DFT results

With DFT (r2SCAN), we obtain for monoclinic CN₂Ta₂W (space group Pm, No. 6) a shortest W nearest-neighbour distance of 2.129 Å and a longest W bond length in the first coordination shell of 2.160 Å.
Calculations on monoclinic Nb₂Se₇TeW₂ (space group Pm, No. 6) with r2SCAN+D3(BJ) yield a shortest W nearest-neighbour distance of 2.521 Å and a longest W bond length in the first coordination shell of 2.727 Å.